Computed values

When W on the In site adjacent to an In monovacancy in InGaZnO4 (IGZO) (No. 10) (ordered cations, ground-state configuration in each charge state) is calculated with DFT (r2SCAN) (remark: not checked against measurements), the P_min (q = 0), lowest principal value of the elastic dipole tensor Pij (P > 0 for expansion) is -7.9 eV, the P2 (q = 0), elastic dipole tensor eigenvalue with P1 ≤ P2 ≤ P3 (positive for expansion) is -4.8 eV and the highest principal component of the elastic dipole tensor, P_max (charge state 0, positive for expansion of the host) is 5.1 eV.
We ran rev-vdW-DF2//r2SCAN+rVV10 on AlCl3 adsorbed on hydroxylated α-Al2O3(0001), with 15.3 bridging OH per nm² (coverage 0.73 per nm², intact) (remark: not checked against measurements) and found that its E_ads (vs. ½ Al2Cl6) is -1.73 eV.
When near-interfacial V_O defect with one N atom added, a-Al2O3 on a-InGa3Zn2O8 (within non-crystalline InGa3Zn2O8, 4.9 Å from interface no. 1) is calculated with DFT (r2SCAN) (remark: one site in one model; the glass itself may hold the carrier; includes a wider rearrangement of the stack; the same calculation in HSE06 missed its lab check), the Fermi level above the amorphous InGa3Zn2O8 VBM at which charge states +2 and +1 have equal formation energy is 0.96 eV.
We ran optB88-vdW//rev-vdW-DF2 on the HCO adsorbate on an ε-TaN(10-11) slab with N termination (remark: the same calculation in rev-vdW-DF2 missed its lab check) and found that its reaction energy to form it from the gases CH4, H2O and H2 is -0.71 eV.
When wurtzite AlN with Zr on 6.25% of the cation sites and compensating vacancies on 2.08% of the cation sites ((0001) film at +1% biaxial strain, one quasi-random Al44Zr3N48 cell, single domain) is calculated with DFT (PBEsol) (remark: the same calculation in r2SCAN+rVV10 missed its lab check), the substrate-clamped piezoelectric constant d33,f in the out-of-plane direction is 8.97 pm/V.
When randomly placed Ti atoms on Ta sites in TaC (Fm-3m) (2.9 per 100 lattice sites, or 6% of the Ta sites, atoms at rest, averaged over directions) is calculated with LDA + Kubo-Greenwood on PBEsol geometries (remark: not checked against measurements; the extrapolation to zero broadening is over 20% unsure), the residual resistivity ρ0 is 0.88 micro-ohm cm and the specific residual resistivity of the defects ρ0/c is 0.31 μΩ cm per % of sites.
We ran r2SCAN+rVV10 on H2S/α-cristobalite SiO2(101), single-silanol density 4.9 nm⁻² (associative (non-dissociative) adsorption at 0.61 nm⁻²) and found that its shortest H···S hydrogen-bond distance (surface O-H donor) is 2.38 Å and its maximum change in S–H bond length upon adsorption is 0.005 Å.
When an O atom (neighbours Ga at 1.81 Å (which has 3 O), Ga at 1.89 Å (4 O), In at 2.12 Å (6 O); 3.2 Å from the defect) at an O vacancy (charge +1; the missing O was bonded to 3 Ga; nearest metals Ga at 1.8 Å, Ga at 2.2 Å, Ga at 2.4 Å, Ga at 3.4 Å and Ga at 3.5 Å) in amorphous InGaO_x (In/Ga = 1/5) is calculated with HSE06 on r2SCAN geometries (remark: not checked against measurements; a learned potential made the glass; this form is never the stable one in HSE06), the A_iso(¹⁷O) is -46.4 MHz, the oxygen-17 principal hyperfine parameter A of smallest magnitude is -31.7 MHz, the principal value of A(¹⁷O) with the second-largest magnitude is -32.1 MHz and the principal ¹⁷O hyperfine coupling constant of largest magnitude is -75.5 MHz.
We ran hybrid DFT (HSE06) on N on the O site adjacent to a Ga monovacancy in beta-gallium oxide (charge -1, spin 1/2, on the Ga site with 4 O at a mean 1.84 Å and the O site with 3 Ga at a mean 1.87 Å, about C1 symmetry, nucleus: Ga with 6 O at 1.93 to 2.05 Å, 2.9 Å from the atom with the most spin) (remark: this charge is never the stable one; the isotropic part lacks core polarization) and found that its smallest-magnitude principal value of the ⁶⁹Ga hyperfine tensor is 13.5 MHz, its ⁶⁹Ga principal hyperfine coupling constant (second largest in magnitude) is 13.6 MHz and its ⁶⁹Ga A-tensor eigenvalue of largest magnitude is 20.6 MHz.
When Ba on Si's site in zinc-blende GeSi (F-43m) is calculated with r2SCAN with HSE06 band edges (remark: not converged with the cell's size; unreliable, as a larger cell changes the relaxation energy greatly), the ⟨ħω⟩ (h⁺ capture, initial q = -1) is 19 meV.
We ran r2SCAN on r2SCAN+rVV10 geometries on a substrate-free Hf0.5Zr0.5O2 film with a thickness of 6 cation layers, cut parallel to the (100) plane of the polar Pca21 crystal (polar axis c, Hf and Zr in alternate planes, 1×2 cell, bare, doped with 2 Gd for Hf and 1 O vacancy per 51 Å² cell, dopants in the second cation layer at the face with the lower vacuum level before doping) (remark: the same calculation in r2SCAN+rVV10 missed its lab check; the doped film is only metastable; the doped film is only metastable with the dopants in the middle) and found that its segregation energy relative to the film center (negative if favorable) is -0.049 eV per Gd.
We ran scalar-relativistic r2SCAN on a two-atom system of uncharged H and Cu in free space (most stable electronic state found within the spin-unrestricted approach) and found that its number of excess majority-spin electrons at a distance of 0.25 Å is 0.00, its number of excess majority-spin electrons at a distance of 0.3 Å is 0.00, its number of excess majority-spin electrons at a distance of 0.35 Å is 0.00, its number of excess majority-spin electrons at a distance of 0.4 Å is 0.00, its number of excess majority-spin electrons at a distance of 0.45 Å is 0.00 and its number of excess majority-spin electrons at a distance of 0.5 Å is 0.00.
When gaseous ZrCp(NH2) (name: amido(cyclopentadienyl)zirconium) is calculated with binary-encounter-Bethe (BEB) theory on Hartree-Fock orbitals with an ωB97M-V threshold (remark: not checked against measurements; Hartree-Fock's electronic state may differ from DFT's), the total electron impact ionisation cross-section at 8 eV is 0.884 Å², the total electron impact ionisation cross-section at 10 eV is 1.96 Å², the total electron impact ionisation cross-section at 12 eV is 3.52 Å², the total electron impact ionisation cross-section at 15 eV is 5.62 Å², the total electron impact ionisation cross-section at 20 eV is 9.41 Å² and the total electron impact ionisation cross-section at 30 eV is 14.5 Å².
We ran hybrid DFT (HSE06) on Sr on the Si site in 4H-silicon carbide (Wyckoff 2a site with 4 C neighbours, mean distance 1.88 Å, chemical potentials set to the elemental phases) (remark: not checked against measurements) and found that its ΔEf(q = -2) with the Fermi energy at the VBM is 10.84 eV.
We ran hybrid DFT (HSE06) on a silicon dangling bond back-bonded to three carbon atoms near the interface of Al2O3 with the (0001) face of 4H-SiC (0.9 Å into the 4H-SiC from interface 1, the Si face, (0001), of 4H-SiC against Al2O3, total charge +1, reaction: Si-H + H on an anion → bare Si + H2) (remark: one path at one site in one model; the end was held apart, and is no minimum; the H2 is bound to the site; a doubtful saddle; no saddle lies above both ends; this method missed its lab check) and found that its reverse barrier is 0.00 eV.
When Mo-site Sc in free-standing 2H-MoSe2 single layer is calculated with rev-vdW-DF2 (remark: a lower bound, as the guest's own compounds aren't counted; not checked against measurements), the defect formation energy in the neutral charge state, Mo-rich limit, hcp Sc reference is 0.05 eV and the defect formation energy in the neutral charge state, Se-rich limit, hcp Sc reference is -1.80 eV.
We ran HSE06 on r2SCAN geometries on an O atom (bonded to 1 Ga and 3 Zn; 3.31 Å from the defect) at an O vacancy holding one H (charge +1; as H on metal; the missing O was bonded to 2 In and 2 Zn; nearest metals Zn at 1.8 Å, Zn at 1.9 Å, In at 2.2 Å, In at 2.6 Å and Ga at 3.4 Å) in amorphous oxide with a metal composition of In:Ga:Zn = 2:1:2 (remark: such values missed their lab check; a learned potential made the glass) and found that its C_Q(¹⁷O) is -1.92 MHz.
When gaseous IO2⁻ (singlet, anion of: iodine dioxide) is calculated with ωB97X-D3(BJ), the r(I-O) (center to ligand) is 1.846 Å and the O–I–O interatomic angle is 108 °.
When the gas-phase dissociative electron attachment e⁻ + AlHPh → AlH⁻ + Ph is calculated with CCSD(T)//ωB97X-D3(BJ) (remark: not checked against measurements), the thermodynamic threshold energy at 0 K is 2.20 eV.
When antipolar orthorhombic (Pbca) HfO2 (clamped to the polar phase's (011) plane at -1% biaxial strain, in its own lowest orientation) is calculated with DFT (PBEsol) (remark: not checked against measurements), the smallest pseudocubic lattice constant is 4.992 Å, the middle pseudocubic lattice parameter is 5.041 Å and the longest pseudocubic axis is 5.176 Å.
When F on O's site in amorphous In-Ga-Zn oxide (In:Ga:Zn = 1:1:4) (at an O site originally bonded to Ga at 1.84 Å, Zn at 1.99 Å, In at 2.18 Å, Zn at 2.25 Å, Fermi level at the conduction band minimum, against ½F2 and ½O2) is calculated with HISS (remark: a learned potential made the glass; not checked against measurements; one site in one model), the defect formation energy E^f[X^q] for q = +1 is -0.19 eV.
When the Σ3 (110) twist grain boundary in diamond-cubic Ge is calculated with hybrid DFT (HSE06) (remark: not checked against measurements), the interfacial energy of the grain boundary is 0.635 J m-2.
We ran HSE06 on r2SCAN+rVV10 geometries on wurtzite AlN with 8.33% Ca and 8.33% Si on the cation sublattice ((0001) epitaxial film, biaxial strain of -1%, alloy modelled by one Al40Ca4Si4N48 SQS, spatially uniform P reversal passing through hexagonal BN-like layers) and found that its calculated bandgap energy (at the transition state) is 4.27 eV.
When CH3CH adsorbed on Si-terminated IrSi(011) (axes b < a < c) is calculated with rev-vdW-DF2, the shortest C-Si distance (adsorbate C, surface Si) is 1.85 Å, the shortest C-Ir distance (adsorbate C, surface Ir) is 2.20 Å, the C–H bond length in the adsorbate is 1.10 Å and the carbon–carbon bond length in the adsorbate is 1.51 Å.
We ran r2SCAN+rVV10 on wurtzite AlN with Lu on 33.3% of the cation sites ((0001) film at +3% biaxial strain, one quasi-random Al32Lu16N48 cell) (remark: this method missed its lab check) and found that its thickness-extensional coupling factor squared, k_t² is 26.9 %.
When 5-layer WSe2 with AbA BcB CaC AbA BcB stacking (bottom-up stacking notation, uppercase anions) is calculated with r2SCAN+rVV10 (remark: not checked against measurements), the difference in mean electrostatic potential at the atomic sites (layer 5 minus layer 4, counted from the bottom) is -54.7 mV and the net electron transfer from layer 4 to the overlying layer 5 is 1.49 ×10¹² cm⁻².
When interstitial In in zinc-blende InP (F-43m) (charge +2, spin 1/2, about Td symmetry) is calculated with r2SCAN on HSE06 geometries, the total spin population on the In atoms is 0.55 electrons and the total spin population on the P atoms is 0.45 electrons.
When the reaction Ti-O + H2 → Ti-H + H-O of one molecule with one Ti-O bond in amorphous TiO2 (lowest found in a search over such bonds) is calculated with rev-vdW-DF2 on r2SCAN+rVV10 geometries (remark: barely checked against measurements; a learned potential made the glass; probably about 0.2 eV too low, to judge by coupled cluster on molecules; the search is unsure in glasses with a metal; reducing the cations instead may be far more favourable; the attacked bond doesn't fully break), the energy of the activated complex relative to the free gas and the bare glass is 1.20 eV.
When gaseous WHCl2 (name: dichlorohydridotungsten) is calculated with B2GP-PLYP-D3(BJ)//ωB97X-D3(BJ) (remark: the doublet is spin-contaminated, so the true gap may differ much), the electronic energy difference E(doublet) − E(quartet) is 0.50 eV.
When the reaction Hacac* → acac* + H* on Si-terminated CoSi2(111) (Hacac: acetylacetone (enol), acac: acetylacetonate) is calculated with RPBE//rev-vdW-DF2, the transition-state level on the energy profile, with the gas-phase reactant as zero is 0.75 eV.
When the reaction Ru(cyclo[C(CH(CH3)2)CHCHC(CH2)CHCH])* → Ru* + cyclo[C(CH(CH3)2)CHCHC(CH2)CHCH]* on Ru(0001) is calculated with r2SCAN+rVV10//rev-vdW-DF2 (remark: this method puts whole depositions too far uphill), the ΔE_rxn (species adsorbed separately) is -0.40 eV.
We ran RPBE//r2SCAN+rVV10 on the reaction O-H* + AlMe2Cl → O-AlMeCl* + CH4 (first ligand exchange) on monoclinic ZrO2(-111) ALD starting surface with 4.5 bridging hydroxyls (OH) per nm² (1.33 nm² surface cell) (remark: not checked against measurements) and found that its adsorption energy of the reactant before it reacts (negative values mean binding) is -0.96 eV, its reaction energy from separated reactants to separated products is -2.48 eV, its reaction energy to the adsorbed product state, referenced to the separated reactants, before desorption is -2.40 eV and its E_des of the gaseous product is -0.08 eV.